Ir3Si2 (P-3m1)
functional: anisotropic Eliashberg theory in r2SCAN
Tc within anisotropic Migdal-Eliashberg theory at the r2SCAN level: 0.0 K

HfSe2S (P21/m)
functional: r2SCAN+rVV10
formation enthalpy: -1.27 eV atom⁻¹

Cd2AsI (Pmn21)
functional: an independent-particle absorption spectrum (r2SCAN+rVV10, shifted to HSE06's gap)
computed energy of the absorption threshold above the fundamental gap: 0.03 eV
Δn(589 nm): 0.332
refractive index n (λ = 589 nm): 3.00

LiSc3Se4 (I4/mmm)
functional: DFT (r2SCAN)
average volume per atom: 20.2 Å^3/atom

C40 tantalum disilicide (P6422), (10-13) facet
functional: DFT (r2SCAN)
E_surf: 2.32 J m-2

CuBe2AlTe4 (I-42m), (102) surface
functional: r2SCAN+rVV10
IP: 5.15 eV

KLiBa2Ag2Po3Te3 (Pmmn), without spin polarization
functional: r2SCAN+rVV10
average volume per atom: 31.9 Å^3/atom

ScMgAl2 (I4/mmm)
functional: r2SCAN+rVV10
magnetic moment per atom: 0.00 μ_B/atom

ordered Hf0.75Ti0.25N (Pm-3m)
functional: DFT (r2SCAN)
crystal density: 11.89 g/cm3
E_compound − E_competing phases: 42 meV/atom
cohesive energy: 7.25 eV atom⁻¹
total density of states (TDOS) at E_F: 0.35 per eV per atom

ordered Sn0.25Ge0.75O2 (Immm)
functional: DFT (r2SCAN)
crystal density: 6.40 g/cm3
E_compound − E_competing phases: 41 meV/atom
cohesive energy: 4.89 eV atom⁻¹

GaSiCN (P3m1)
functional: hybrid DFT (HSE06)
computed direct gap E_g^dir: 4.10 eV
computed energy gap including spin-orbit interaction: 4.09 eV

Ta5NiGa3 (P63/mcm)
functional: DFT (r2SCAN)
crystal density: 13.59 g/cm3
E_compound − E_competing phases: 89 meV/atom
cohesive energy: 6.15 eV atom⁻¹
total density of states (TDOS) at E_F: 0.59 per eV per atom